Computed values

[RPBE] rhombohedral Cu3NbSe3S (space group #160), biaxially strained by -1% in the (11-20) plane (remark: doubtful): CBM effective mass = 1.09 m0